With HSE06, we obtain for the Si$_\text{C}$ defect (site 3 of 3) in Hf$_{4}$Ti$_{4}$C$_{5}$ (R3m) (1 in 10) an electronic density of states near the Fermi level (within about 0.4 eV) of 0.342 states/eV per atom.

Calculations on a (110)-oriented Zr$_{8}$N$_{3}$O$_{2}$ surface (C2/m) (11.0 Å film) with PBEsol yield a surface energy per unit area of 2.0 J m⁻².